DFT results

Compound  Space group  Functional  Remark  top zone-centre optical mode [cm⁻¹]
CdGeN2  P3m1  RPBE  without LO-TO splitting  740